DFT results

HgZn2In2I6 (space group P-1) / r2SCAN+rVV10 / electrons per atom (filled shells, In 5p): 1.1 / electrons per atom (filled shells, I 5p): 5.4 / band centre from the valence band top (filled shells, I 5p): -2.38 eV
Y3Au2In9 (space group Immm) / r2SCAN meta-GGA / electrons per atom (filled shells, In 5p): 2.2 / band centre from the Fermi level (filled shells, In 5p): -3.45 eV
Ta2Fe5SiB2 (space group P4/mbm) / r2SCAN meta-GGA / electrons per atom (filled shells, Ta 5d): 3.9 / band centre from the Fermi level (filled shells, Ta 5d): -3.37 eV / electrons per atom (filled shells, Fe 3d): 7.0 / band centre from the Fermi level (filled shells, Fe 3d): -2.18 eV / electrons per atom (filled shells, Si 3p): 2.9 / band centre from the Fermi level (filled shells, Si 3p): -4.61 eV
Co5(P2O7)4 (space group P-1) / r2SCAN+U / electrons per atom (filled shells, Co 3d): 6.8 / band centre from the valence band top (filled shells, Co 3d): -5.22 eV / electrons per atom (filled shells, P 3p): 1.1 / band centre from the valence band top (filled shells, P 3p): -5.85 eV / electrons per atom (filled shells, O 2p): 5.0 / band centre from the valence band top (filled shells, O 2p): -3.50 eV
Ti2Co3Ga2 (space group R-3m) / r2SCAN meta-GGA / electrons per atom (filled shells, Ga 4p): 2.4 / band centre from the Fermi level (filled shells, Ga 4p): -3.61 eV
C26H36N2O10Zn (space group C2) / r2SCAN+rVV10 / electrons per atom (filled shells, C 2p): 2.8 / band centre from the valence band top (filled shells, C 2p): -4.20 eV / electrons per atom (filled shells, O 2p): 4.8 / band centre from the valence band top (filled shells, O 2p): -3.54 eV
TiPd4Pt (space group Cmmm) / r2SCAN meta-GGA / electrons per atom (filled shells, Ti 3d): 2.6 / band centre from the Fermi level (filled shells, Ti 3d): -2.85 eV / electrons per atom (filled shells, Pd 4d): 9.3 / band centre from the Fermi level (filled shells, Pd 4d): -2.96 eV / electrons per atom (filled shells, Pt 5d): 9.0 / band centre from the Fermi level (filled shells, Pt 5d): -3.59 eV
Nb4FeC2 (space group Cmcm) / r2SCAN meta-GGA / electrons per atom (filled shells, Nb 4d): 4.1 / band centre from the Fermi level (filled shells, Nb 4d): -3.01 eV / electrons per atom (filled shells, Fe 3d): 6.7 / band centre from the Fermi level (filled shells, Fe 3d): -2.44 eV / electrons per atom (filled shells, C 2p): 3.2 / band centre from the Fermi level (filled shells, C 2p): -4.30 eV
BaGaAsO (space group P63mc) / r2SCAN meta-GGA / electrons per atom (filled shells, Ba 5p): 5.9 / band centre from the valence band top (filled shells, Ba 5p): -12.03 eV / electrons per atom (filled shells, Ga 4s): 0.9 / band centre from the valence band top (filled shells, Ga 4s): -6.14 eV / electrons per atom (filled shells, Ga 4p): 1.5 / band centre from the valence band top (filled shells, Ga 4p): -3.75 eV
K2HgSe (space group Fm-3m) / r2SCAN+rVV10 / electrons per atom (filled shells, K 3p): 6.0 / band centre from the valence band top (filled shells, K 3p): -13.75 eV / electrons per atom (filled shells, Hg 5d): 10 / band centre from the valence band top (filled shells, Hg 5d): -6.48 eV / electrons per atom (filled shells, Se 4p): 5.3 / band centre from the valence band top (filled shells, Se 4p): -0.75 eV
Zr8Zn (space group I4/mmm) / r2SCAN meta-GGA / electrons per atom (filled shells, Zr 4d): 3.2 / band centre from the Fermi level (filled shells, Zr 4d): -1.32 eV / electrons per atom (filled shells, Zn 3d): 9.9 / band centre from the Fermi level (filled shells, Zn 3d): -6.75 eV
C16H23N3O6 (space group P1) / r2SCAN+rVV10 / electrons per atom (filled shells, C 2p): 2.6 / band centre from the valence band top (filled shells, C 2p): -5.54 eV / electrons per atom (filled shells, H 1s): 0.6 / band centre from the valence band top (filled shells, H 1s): -5.83 eV / electrons per atom (filled shells, O 2p): 4.5 / band centre from the valence band top (filled shells, O 2p): -4.43 eV